formula	space group	case	theory	remark	result
beta-TaON	P21/c	Ni on Ta's site	r2SCAN with HSE06 band edges	further charges may be stable	zero phonon line (electron capture at charge +2) 1.75 eV; relaxation energy (electron capture at charge +2) 0.50 eV; mean phonon energy (electron capture at charge +2) 78 meV; emission peak if radiative (electron capture at charge +2) 1.25 eV; emission width at 300 K (electron capture at charge +2) 0.49 eV
BaHfOS2	P4/mmm	-	HSE06 + SOC	-	undoped Seebeck coefficient (900 K) -619 μV/K
EuTl3	Pm-3m	-	PBEsol	-	phonon-limited resistivity at 300 K 18.0 μΩ cm
triclinic GaPSeS3	P1	-	r2SCAN	-	vibrational free energy (298 K) 1 meV/atom
BaNbO3	P63/mmc	-	r2SCAN + SOC	The undoped crystal's own electrons and holes change the coefficient by 10 μV/K or more up to 10¹⁹ per cm³ at 300 K, up to 10²⁰ at 600 K and up to 10²⁰ at 900 K, and the second set's often at heavier doping and lower temperature too. Those values hang on the gap, and on giving electrons and holes the same relaxation time. r2SCAN usually makes a gap too narrow. HSE06 gives these bands a gap of 0.84 eV	undoped Seebeck coefficient (900 K) 33 μV/K
AgIn2AsS2	I-4m2	N on S's site	DD-RSH-CAM	further charges may be stable	transition level above valence band (0/-1) 0.61 eV; transition level below conduction band (0/-1) 0.38 eV
monoclinic Ni3Pt4Al2	C2/m	-	r2SCAN + SOC	-	orbital moments (spins along [1 0 −0.97], Al) -0.002 μB; orbital moments (spins along [0.95 0 1], Al) -0.002 μB
CuAlTeS	Cc	-	r2SCAN	signs depend on the cell's orientation	second-harmonic coefficient (d13) -14.6 pm/V; second-harmonic coefficient (d32) 8.50 pm/V; second-harmonic coefficient (d12) -8.44 pm/V; second-harmonic coefficient (d31) -6.24 pm/V; second-harmonic coefficient (d11) -4.05 pm/V; second-harmonic coefficient (d33) 2.56 pm/V
monoclinic NaUI4	C2/m	-	r2SCAN+rVV10	-	layer electron affinity 3.95 eV; layer thickness between outermost nuclei 3.68 Å
LaHO	P4/nmm	holes	r2SCAN + SOC	-	Seebeck coefficient at 600 K (doping 1e+21 per cm³) 77 μV/K
CaIrAl2	Pnma	-	r2SCAN	-	field gradient Vzz (Ir) 16.7 ×10²¹ V/m²; field gradient's asymmetry (Ir) 0.42
Fe on top of diamond(110)	-	-	r2SCAN	-	interface energy 4.29 J/m²
Ca3In2As4	Pnnm	holes	HSE06 + SOC	-	highest power factor over relaxation time (with a coefficient of at least 100 microvolt per K, 300 K) 2.2 ×10¹⁰ W/(m K² s)
TlCd(NO2)3	R3	interstitial Cd	HSE06	further charges may be stable	transition level below conduction band (+1/0) 1.13 eV
cubic Pr3Os4Ge13	Pm-3n	osmium-189 Mössbauer spectra	r2SCAN	-	quadrupole coupling (Os) 4.29 mm/s; field gradient Vzz (Os) 6.02 ×10²¹ V/m²; field gradient's asymmetry (Os) 0.00
rhombohedral lanthanum aluminum oxide	R-3c	Mg–vacancy defect pair (Mg_{Al}–V_{Al})	PBE0	a level of Mg_Al–v_Al may be missing	transition level above valence band (-2/-4) 1.90 eV
triclinic Ca4TiN4	P-1	O on the N site (O_{N}), Wyckoff position 2i (0.12, 0.17, 0.57), at the chemical potential limit that most favours the defect	r2SCAN with HSE06 band edges	-	formation energy with Fermi level in mid gap -0.17 eV
tetragonal Pd9Pt2Au	P4/mmm	gold-197 Mössbauer spectra	r2SCAN	-	quadrupole splitting (Au) 0.21 mm/s; field gradient Vzz (Au) 2.02 ×10²¹ V/m²; field gradient's asymmetry (Au) 0.00
PbAu3O6	C2/m	-	r2SCAN	-	volume 14.7 Å³/atom
trigonal Cs2PtC2	P-3m1	-	r2SCAN shifted to the HSE06 gap	-	direct absorption at 589 nm 18 per μm
Y2Co3NiGe4	P-4m2	-	r2SCAN + SOC	-	magnetic anisotropy constant -0.11 MJ/m³; magnetic anisotropy energy -0.11 meV per magnetic atom
monoclinic SrAl2O4 (strontium monoaluminate)	P21	Si on the Al site (Si_{Al}), Wyckoff position 2a (0.22, 0.32, 0.71)	r2SCAN with HSE06 band edges	further charges may be stable	transition level below conduction band (+1/-1) 0.08 eV
EuSi2 on top of Si(110)	-	-	r2SCAN	-	interface energy 1.09 J/m²
cubic Ca3YAu4	Im-3m	-	r2SCAN	-	field gradient Vzz (Au) -6.95 ×10²¹ V/m²
anatase (titanium(IV) oxide)	-	Nb on the Ti site (Nb_{Ti}), in the growth regime where the defect forms most readily	r2SCAN with HSE06 band edges	further charges may be stable	formation energy with Fermi level at valence band top (charge +1) -3.44 eV; formation energy with Fermi level at valence band top (charge 0) 0.19 eV
orthorhombic Cu2HgGeSe2S2	Fmm2	-	HSE06 + SOC	-	undoped carriers of each sign (600 K) 7e+15 per cm³
orthorhombic Zr2Ni5Ir	Pbam	iridium-193 Mössbauer spectra	r2SCAN	-	quadrupole splitting (Ir) -2.44 mm/s; field gradient Vzz (Ir) -15.7 ×10²¹ V/m²; field gradient's asymmetry (Ir) 0.20
orthorhombic CaNiPt3B	Cmmm	-	r2SCAN	-	quadrupole coupling size (B) 0.308 MHz; highest NQR line (B) 0.161 MHz
Zr3O3N2	Cmcm	Nb on Zr's site, site 8f at 0 0.14 0.56	r2SCAN with HSE06 band edges	further charges may be stable	transition level above valence band (+1/0) 3.36 eV; transition level below conduction band (+1/0) 0.72 eV; transition level above valence band (0/-1) 3.57 eV; transition level below conduction band (0/-1) 0.51 eV; transition level above valence band (-1/-3) 4.00 eV; transition level below conduction band (-1/-3) 0.08 eV
rhombohedral Rb4NpO6	R-3c	-	r2SCAN	-	energy above hull 83 meV/atom; cohesive energy 4.30 eV/atom; density 4.89 g/cm³
Ta6NbIr	Cmmm	193Ir Mössbauer spectrum	r2SCAN	-	quadrupole splitting (Ir) 0.33 mm/s; field gradient Vzz (Ir) 2.07 ×10²¹ V/m²; field gradient's asymmetry (Ir) 0.37
tetragonal V2CrPd9	P4/mmm	-	r2SCAN + SOC	-	orbital moments (spins along c, V) 0.003 μB; orbital moments (spins along c, Cr) 0.002 μB; orbital moments (spins along a, V) 0.007 μB; orbital moments (spins along a, Cr) 0.005 μB